First-principles data

With DFT-PBEsol, we obtain for the (110) surface of Pd3CuGa2 (space group P4/mmm) (8.8 Å film) a surface energy of 1.13 J/m².
Calculations on the (001) facet of SiO₂ (space group #14) (4.1 Å thick film) with DFT-r2SCAN yield a surface energy of 0.62 J/m². Measurements on SiO2 (amorphous, fused silica) find a mean surface energy of 0.3 J/m² (approximate, solid-vapour).
With r²SCAN+SOC, we obtain for the (100) facet of SrAuBi₂ (space group #129) (9.5 Å thick film) (remark: doubtful: it includes the strain energy of another functional's geometry) a surface energy of 0.43 J/m².
With DFT-PBEsol, we obtain for the (100) facet of NiAgCu₅ (space group #107) (6.6 Å thick film) a surface energy of 1.85 J/m².
Calculations on the (010) facet of AuTe₂Cl (space group #8) (8.0 Å thick film) with DFT-HSE06 (remark: doubtful: it includes the strain energy of another functional's geometry) yield a surface energy of 0.18 J/m².
With PET-MAD-S 1.6 (machine-learned potential), we obtain for the (110) facet of TiTaMoAl (space group #99) (6.9 Å thick film) a surface energy of 2.44 J/m².
With SG4, we obtain for the (010) surface of YWO4 (space group C2/c) (10.9 Å film) (remark: doubtful: it includes the strain energy of another functional's geometry) a surface energy of 0.77 J/m².
With DFT-HSE06, we obtain for the (11-20) surface of AgAl7 (space group R-3m) (4.3 Å film) (remark: doubtful: it includes the strain energy of another functional's geometry) a surface energy of 1.00 J/m².
With DFT-PBEsol, we obtain for the (100) facet of SrTe₂ (space group #140) (13.8 Å thick film) a surface energy of 0.47 J/m².
With DFT-PBEsol, we obtain for the (112̄0) facet of ordered Cd₀.₅Hg₀.₅O (space group #166) (3.5 Å thick film) a surface energy of 0.38 J/m².
Calculations on the (112̄0) facet of V₂CSn MAX phase (space group #194) (4.6 Å thick film) with DFT-PBEsol yield a surface energy of 2.33 J/m².
With PET-OMAD-S (machine-learned potential), we obtain for the (010) facet of ScNbP (space group #62) (3.5 Å thick film) a surface energy of 1.92 J/m².
Calculations on the (100) facet of LaAg₂Sn₂ (space group #139) (9.0 Å thick film) with DFT-r2SCAN yield a surface energy of 1.07 J/m².
Calculations on the (001) surface of CaMgIn (space group Pnma) (13.1 Å film) with AM05 (remark: doubtful: it includes the strain energy of another functional's geometry) yield a surface energy of 0.89 J/m².
With SevenNet-l3i5 (machine-learned potential), we obtain for the (110) facet of Zr₆C₃N₂ (space group #12) (4.7 Å thick film) a surface energy of 1.93 J/m².
Calculations on the (001) facet of TaPt₈ (space group #139) (5.9 Å thick film) with DFT-r2SCAN yield a surface energy of 2.36 J/m².
Calculations on the (110) facet of ordered PbSe₀.₅Te₀.₅ (space group #141) (8.9 Å thick film) with DFT (LDA) (remark: doubtful: it includes the strain energy of another functional's geometry) yield a surface energy of 0.38 J/m².
With DFT-PBEsol, we obtain for the (101̄0) facet of Mg₆AuBi₂ (space group #189) (6.6 Å thick film) a surface energy of 0.56 J/m².
Calculations on the (11-20) surface of PdAuSnSb (space group P3m1) (4.2 Å film) with N12 yield a surface energy of 0.59 J/m².
Calculations on the (10-10) surface of Zr2Ge (space group P-62m) (12.8 Å film) with DFT (LDA) (remark: doubtful: it includes the strain energy of another functional's geometry) yield a surface energy of 2.10 J/m².
With DFT-PBEsol, we obtain for the (001) facet of Cr₂AgS₄ (space group #12) (10.5 Å thick film) a surface energy of 0.86 J/m².
With DFT-r2SCAN, we obtain for the (112̄0) facet of RbPbTlBr₆ (space group #149) (7.5 Å thick film) a surface energy of 0.07 J/m².
Calculations on the (110) facet of OsRuP₄ (space group #10) (10.1 Å thick film) with DFT-HSE06 (remark: doubtful: it includes the strain energy of another functional's geometry) yield a surface energy of 1.89 J/m².
With r²SCAN+rVV10, we obtain for the (010) facet of Ni₂CuAl₄ (space group #38) (5.5 Å thick film) (remark: doubtful: it includes the strain energy of another functional's geometry) a surface energy of 2.03 J/m².
Calculations on the (010) facet of ordered CdS₀.₅Se₀.₅ (space group #59) (11.0 Å thick film) with DFT (LDA) (remark: doubtful: it includes the strain energy of another functional's geometry) yield a surface energy of 0.46 J/m².
With DFT-PBEsol, we obtain for the (101̄0) facet of La₆IrSn₂ (space group #189) (14.7 Å thick film) a surface energy of 0.90 J/m².
Calculations on the (001) surface of Ti2TaMo6 (space group C2/m) (8.2 Å film) with EAM (force field) yield a surface energy of 2.46 J/m².
With DFT-HSE06, we obtain for the (112̄0) facet of YSc₂N (space group #166) (9.7 Å thick film) (remark: doubtful: it includes the strain energy of another functional's geometry) a surface energy of 1.18 J/m².
Calculations on the (101) facet of Ba₃Ti₂O₆ (space group #139) (11.7 Å thick film) with SevenNet-l3i5 (machine-learned potential) yield a surface energy of 0.55 J/m².
With SevenNet-l3i5 (machine-learned potential), we obtain for the (001) facet of Fe₁₃Si₂ (space group #12) (14.0 Å thick film) a surface energy of 2.75 J/m².
Calculations on the (110) facet of Sc₂TiZn₃ (space group #123) (6.9 Å thick film) with DFT-PBEsol yield a surface energy of 1.58 J/m².
Calculations on the (100) facet of La₃GeS₂ (space group #71) (8.5 Å thick film) with MACE-MPA-0 (machine-learned potential) yield a surface energy of 0.99 J/m².